First-principles data

crystal, system, functional, remark, result
non-crystalline In–Ga–Zn oxide with [In]:[Ga]:[Zn] = 2:1:3, "O atom (bonded to 2 In and 1 Zn; 3.44 Å from the defect) at an O vacancy (charge +2; the missing O was bonded to 1 Ga and 3 Zn; nearest metals Zn at 2.2 Å, Ga at 2.2 Å, Zn at 2.2 Å, Zn at 2.6 Å and Ga at 3.2 Å)", LAK on r2SCAN geometries, such values missed their lab check; a learned potential made the glass; includes a lasting rearrangement of the glass, nuclear quadrupole coupling constant C_Q of ¹⁷O 4.68 MHz
non-crystalline In–Ga–Zn oxide with [In]:[Ga]:[Zn] = 1:2:1, "O atom (bonded to 1 In, 2 Ga and 1 Zn; 3.01 Å from the defect) at an O vacancy holding one H (charge -1; as H on metal; the missing O was bonded to 1 In and 2 Ga; nearest metals Ga at 1.9 Å, Ga at 1.9 Å, Zn at 3.0 Å, Ga at 3.1 Å and Ga at 3.2 Å)", r²SCAN, "such values missed their lab check; a learned potential made the glass; it may ionize in a larger cell; metals trap two of the electrons, and in HSE06 such forms are almost never as stable as charge +1; includes a lasting rearrangement of the glass", nuclear quadrupole coupling constant C_Q of ¹⁷O -2.45 MHz; EFG tensor asymmetry 0.87
amorphous In-Zn oxide (In:Zn = 1:1), "O atom (bonded to 2 In and 2 Zn at 2.00 to 2.21 Å), defect-free, quenched sample 7", LAK on r2SCAN geometries, such values missed their lab check; a learned potential made the glass, nuclear quadrupole coupling constant C_Q of ¹⁷O 3.52 MHz
amorphous indium-zinc oxide (2:1 In:Zn), "O atom (bonded to 2 In and 2 Zn; 2.60 Å from the defect) at interstitial H (charge -1; as a hydroxyl; nearest metals Zn at 2.5 Å, Zn at 2.7 Å, In at 2.7 Å, In at 3.0 Å and In at 3.0 Å)", r²SCAN, "such values missed their lab check; a learned potential made the glass; the structure isn't a minimum in HSE06; it may ionize in a larger cell; metals trap two of the electrons, and in HSE06 such forms are almost never as stable as charge +1; includes a lasting rearrangement of the glass", nuclear quadrupole coupling constant C_Q of ¹⁷O -1.74 MHz; EFG tensor asymmetry 0.62
non-crystalline In–Ga–Zn oxide with [In]:[Ga]:[Zn] = 1:1:2, "O atom (bonded to 1 Ga and 3 Zn; 3.84 Å from the defect) at an O vacancy (charge +2; the missing O was bonded to 4 Zn; nearest metals Zn at 1.9 Å, Zn at 2.2 Å, Zn at 2.4 Å, Zn at 2.7 Å and Zn at 2.9 Å)", HSE06 on r2SCAN geometries, such values missed their lab check; a learned potential made the glass, nuclear quadrupole coupling constant C_Q of ¹⁷O 2.96 MHz
amorphous In-Ga-Zn oxide (In:Ga:Zn = 1:3:6), "O atom (bonded to 1 Ga and 2 Zn; to 1 In, 1 Ga and 1 Zn without the defect; 2.59 Å from the defect) at an O vacancy (charge +2; the missing O was bonded to 1 In and 3 Zn; nearest metals Zn at 2.0 Å, Zn at 2.0 Å, In at 2.4 Å, Zn at 2.5 Å and Zn at 2.9 Å)", LAK on r2SCAN geometries, such values missed their lab check; a learned potential made the glass, nuclear quadrupole coupling constant C_Q of ¹⁷O 3.60 MHz
non-crystalline In–Ga–Zn oxide with [In]:[Ga]:[Zn] = 1:4:1, "O atom (bonded to 1 In and 3 Ga; to 1 In and 2 Ga without the defect; 2.36 Å from the defect) at an O vacancy (charge +2; the missing O was bonded to 3 In and 1 Ga; nearest metals In at 2.4 Å, In at 2.5 Å, In at 2.5 Å, Ga at 2.5 Å and Ga at 3.2 Å)", r²SCAN, such values missed their lab check; a learned potential made the glass; includes a lasting rearrangement of the glass, nuclear quadrupole coupling constant C_Q of ¹⁷O 2.27 MHz; EFG tensor asymmetry 0.25
amorphous gallium-zinc oxide (5:1 Ga:Zn), "O atom (bonded to 2 Ga and 2 Zn at 1.90 to 2.10 Å), quenched sample no. 8, free of defects", r2SCAN with semicore states, such values missed their lab check; a learned potential made the glass, nuclear quadrupole coupling constant C_Q of ¹⁷O 2.17 MHz
non-crystalline In–Ga–Zn oxide with [In]:[Ga]:[Zn] = 3:2:1, "O atom (bonded to 2 In and 1 Ga; to 2 In, 1 Ga and 1 Zn without the defect; 3.64 Å from the defect) at interstitial H (charge -1; as a hydroxyl; nearest metals Ga at 2.3 Å, Ga at 2.5 Å, In at 2.6 Å, In at 3.1 Å and In at 3.2 Å)", LAK on r2SCAN geometries, "such values missed their lab check; a learned potential made the glass; metals trap two of the electrons, and in HSE06 such forms are almost never as stable as charge +1; includes a lasting rearrangement of the glass", nuclear quadrupole coupling constant C_Q of ¹⁷O -4.14 MHz
amorphous In-Ga oxide (In:Ga = 1:1), "O atom (bonded to 1 In and 2 Ga; 3.34 Å from the defect) at interstitial H (charge -1; as a hydroxyl; nearest metals Ga at 2.4 Å, In at 2.5 Å, In at 2.6 Å, Ga at 3.1 Å and In at 3.2 Å)", r²SCAN, "such values missed their lab check; a learned potential made the glass; metals trap two of the electrons, and in HSE06 such forms are almost never as stable as charge +1; includes a lasting rearrangement of the glass", nuclear quadrupole coupling constant C_Q of ¹⁷O 6.42 MHz; EFG tensor asymmetry 0.28
amorphous gallium-zinc oxide (2:1 Ga:Zn), "O atom (bonded to 2 Ga and 1 Zn; 3.97 Å from the defect) at an O vacancy holding one H (charge -1; as H on metal; the missing O was bonded to 2 Ga and 1 Zn; nearest metals Ga at 1.7 Å, Zn at 2.0 Å, Ga at 2.5 Å, Zn at 3.0 Å and Ga at 3.1 Å)", HSE06 on r2SCAN geometries, such values missed their lab check; a learned potential made the glass; metals trap two of the electrons, nuclear quadrupole coupling constant C_Q of ¹⁷O 6.39 MHz
amorphous indium-zinc oxide (1:2 In:Zn), "O atom (bonded to 1 In and 3 Zn; 2.76 Å from the defect) at an O vacancy holding one H (charge +1; as H on metal; the missing O was bonded to 2 In and 2 Zn; nearest metals Zn at 1.9 Å, In at 2.1 Å, In at 2.2 Å, Zn at 2.7 Å and Zn at 3.4 Å)", LAK on r2SCAN geometries, "such values missed their lab check; a learned potential made the glass; includes a lasting rearrangement of the glass; the sign means little, as η is near 1", nuclear quadrupole coupling constant C_Q of ¹⁷O -1.43 MHz
amorphous indium-gallium oxide (2:1 In:Ga), "O atom (bonded to 3 In and 1 Ga; 2.39 Å from the defect) at interstitial H (charge -1; as H on metal; nearest metals In at 1.8 Å, In at 2.0 Å, In at 2.1 Å, Ga at 3.2 Å and In at 3.5 Å)", LAK on r2SCAN geometries, such values missed their lab check; a learned potential made the glass; usually not the lowest form at this charge, nuclear quadrupole coupling constant C_Q of ¹⁷O -2.42 MHz
amorphous indium-gallium oxide (1:5 In:Ga), "O atom (bonded to 3 Ga; 3.16 Å from the defect) at an O vacancy holding two H (charge +2; as one H on metal and a hydroxyl; the missing O was bonded to 3 Ga; nearest metals Ga at 1.9 Å, Ga at 2.2 Å, Ga at 2.3 Å, In at 3.5 Å and Ga at 3.7 Å)", LAK on r2SCAN geometries, such values missed their lab check; a learned potential made the glass, nuclear quadrupole coupling constant C_Q of ¹⁷O 5.28 MHz
non-crystalline In–Ga–Zn oxide with [In]:[Ga]:[Zn] = 2:1:1, "O atom (bonded to 3 In and 1 Ga; 3.21 Å from the defect) at an O vacancy (charge 0; the missing O was bonded to 3 In and 1 Zn; nearest metals In at 1.8 Å, Zn at 2.1 Å, In at 2.3 Å, In at 2.3 Å and Ga at 3.3 Å)", HSE06 on r2SCAN geometries, "such values missed their lab check; a learned potential made the glass; the sign means little, as η is near 1", nuclear quadrupole coupling constant C_Q of ¹⁷O -1.59 MHz
amorphous In-Ga-Zn oxide (In:Ga:Zn = 2:3:1), "O atom (bonded to 1 In, 1 Ga and 1 Zn; 3.62 Å from the defect) at an O vacancy holding one H (charge -1; as H on metal; the missing O was bonded to 1 In, 2 Ga and 1 Zn; nearest metals Zn at 1.6 Å, Ga at 2.0 Å, Ga at 2.1 Å, In at 2.5 Å and Ga at 2.9 Å)", HSE06 on r2SCAN geometries, "such values missed their lab check; a learned potential made the glass; it may ionize in a larger cell; metals trap two of the electrons, and in HSE06 such forms are almost never as stable as charge +1", nuclear quadrupole coupling constant C_Q of ¹⁷O 4.21 MHz
amorphous gallium-zinc oxide (1:2 Ga:Zn), "O atom (bonded to 1 Ga and 3 Zn at 1.83 to 2.11 Å), quenched sample no. 3, free of defects", LAK on r2SCAN geometries, such values missed their lab check; a learned potential made the glass, nuclear quadrupole coupling constant C_Q of ¹⁷O -2.55 MHz
amorphous form of In2O3, "O atom (bonded to 3 In; 1.63 Å from the defect) at an O vacancy (charge +2; the missing O was bonded to 3 In; nearest metals In at 2.2 Å, In at 2.3 Å, In at 2.4 Å, In at 3.1 Å and In at 3.2 Å)", r²SCAN, such values missed their lab check; a learned potential made the glass, nuclear quadrupole coupling constant C_Q of ¹⁷O 3.93 MHz; EFG tensor asymmetry 0.75
amorphous In-Ga-Zn oxide (In:Ga:Zn = 3:1:2), "O atom (bonded to 3 In and 1 Zn; 3.69 Å from the defect) at an O vacancy (charge +2; the missing O was bonded to 2 In and 1 Zn; nearest metals Zn at 2.2 Å, In at 2.3 Å, In at 2.4 Å, Zn at 2.7 Å and In at 3.0 Å)", HSE06 on r2SCAN geometries, such values missed their lab check; a learned potential made the glass; includes a lasting rearrangement of the glass, nuclear quadrupole coupling constant C_Q of ¹⁷O -1.54 MHz
amorphous indium-gallium oxide (1:2 In:Ga), "O atom (bonded to 3 Ga; 3.49 Å from the defect) at interstitial H (charge -1; as a hydroxyl; nearest metals Ga at 2.4 Å, In at 2.8 Å, Ga at 2.9 Å, Ga at 3.1 Å and Ga at 3.4 Å)", HSE06 on r2SCAN geometries, "such values missed their lab check; a learned potential made the glass; metals trap two of the electrons, and in HSE06 such forms are almost never as stable as charge +1", nuclear quadrupole coupling constant C_Q of ¹⁷O 6.27 MHz
non-crystalline In–Ga–Zn oxide with [In]:[Ga]:[Zn] = 3:1:1, "O atom (bonded to 4 In; 3.75 Å from the defect) at interstitial H (charge -1; as a hydroxyl; nearest metals Ga at 2.5 Å, In at 2.6 Å, In at 2.6 Å, Ga at 2.6 Å and In at 3.1 Å)", LAK on r2SCAN geometries, "such values missed their lab check; a learned potential made the glass; metals trap two of the electrons, and in HSE06 such forms are almost never as stable as charge +1", nuclear quadrupole coupling constant C_Q of ¹⁷O 3.09 MHz
amorphous In-Ga-Zn oxide (In:Ga:Zn = 4:1:1), "O atom (bonded to 4 In at 2.07 to 2.37 Å), defect-free, quenched sample 7", LAK on r2SCAN geometries, such values missed their lab check; a learned potential made the glass, nuclear quadrupole coupling constant C_Q of ¹⁷O 2.76 MHz
amorphous In-Zn oxide (In:Zn = 5:1), "O atom (bonded to 3 In and 1 Zn; 3.67 Å from the defect) at an O vacancy holding one H (charge +1; as H on metal; the missing O was bonded to 4 In; nearest metals In at 2.0 Å, In at 2.4 Å, In at 2.4 Å, In at 2.9 Å and In at 3.4 Å)", HSE06 on r2SCAN geometries, such values missed their lab check; a learned potential made the glass, nuclear quadrupole coupling constant C_Q of ¹⁷O 1.52 MHz
amorphous indium-zinc oxide (1:5 In:Zn), "O atom (bonded to 4 Zn; 3.54 Å from the defect) (the higher in coupling of 2 such) at interstitial H (charge +1; as a hydroxyl; nearest metals Zn at 2.3 Å, Zn at 2.3 Å, Zn at 2.6 Å, Zn at 2.6 Å and Zn at 2.7 Å)", r²SCAN, such values missed their lab check; a learned potential made the glass, nuclear quadrupole coupling constant C_Q of ¹⁷O 2.72 MHz; EFG tensor asymmetry 0.27